First-principles data

A Ga atom (in ClGa; bonded to Cl, and to 3 Co of the surface) of reacted GaCl3 (split into ClGa (on Co) and 2 × Cl (on Co)) on bare Co(0001) surface (at a coverage of 1.19/nm²) was studied in r2SCAN+rVV10 (remark: other products may be lower), where its bond length Ga-Cl equals 2.12 Å, its shortest bond length Ga-Co (to the surface) equals 2.40 Å, its longest bond length Ga-Co (to the surface) equals 2.41 Å and its height above the adsorbate-free surface's top heavy atom equals 1.9 Å.